Simulation summary

compound  symmetry  system  theory  result
TiRhCuGa  F-43m  -2.4% biaxial strain in the (111) plane  r²SCAN  density of electronic states g(E) within roughly 0.2 eV on either side of the Fermi level 0.732 states/eV per atom; Fermi velocity averaged over the Fermi surface 3.048 10⁵ m/s; strain energy 15.64 meV per atom; direction-averaged in-plane stress σ_ip (positive for tension) -7.412 GPa
trigonal Te4AsP3I4  P3m1, No. 156  -  LDA  V/N 28.9 Å3/atom
tetragonal Ni4Zn3Al  I4/mmm, No. 139  at p = 5 GPa  r²SCAN  V/N 11.3 Å3/atom
tetragonal Y4HfRu  P4/mmm, No. 123  -  r²SCAN  density ρ 6.428 g/cm3; average nearest-neighbor distance ⟨d_NN⟩ 3.113 Å; lattice parameter a 3.386 Å; lattice constant c 14.31 Å; first-shell ⟨d⟩ at the Y site 3.493 Å